First-principles data

reaction Ni(CH2CHCH2)(Cp)* → Ni(CH2CHCH2)* + (Cp)* on Al/Ni-terminated NiAl(110) precovered with 2.1 CH2CHCH2 per nm², A = 0.94 nm² by rev-vdW-DF2 (remark: a lower path may have been missed; DFT didn't follow the whole path) → Ni-C distance in the transition state (breaking bond) 3.39 Å, magnitude of the transition state's imaginary frequency (rigid slab) 25 cm-1, net Bader charge on the adsorbate in the transition state -1.01 e, zero-point correction to the forward barrier -0.11 eV
gas-phase ligand-exchange reaction ScBr3 + Al(CH3)2Cl → ScBr2Cl + Al(CH3)2Br by collision-limit rate theory on CCSD(T)//ωB97X-D3(BJ) (remark: not checked against measurements; no saddle was found, and the real rate may be far lower; the pair may be trapped as a complex) → log10 of an upper bound on the rate constant in cm³ molecule⁻¹ s⁻¹ (100 °C, high-pressure limit) -9.8, log10 of an upper bound on the rate constant in cm³ molecule⁻¹ s⁻¹ (200 °C, high-pressure limit) -9.7, log10 of an upper bound on the rate constant in cm³ molecule⁻¹ s⁻¹ (300 °C, high-pressure limit) -9.7, log10 of an upper bound on the rate constant in cm³ molecule⁻¹ s⁻¹ (400 °C, high-pressure limit) -9.6
gaseous Cr(CO)2⁻, quartet, anion of: dicarbonylchromium by PBE0-D3(BJ)//ωB97X-D3(BJ) (remark: the sextet is spin-contaminated, so the true gap may differ much; a ground state's spin is unsure) → electronic energy of the sextet relative to the quartet -0.06 eV
RuI2/Ru(0001) adsorption system by optB88-vdW//rev-vdW-DF2 (remark: the same calculation in rev-vdW-DF2 missed its lab check) → formation energy (against Ru(s), HI(g) and H2(g)) -3.25 eV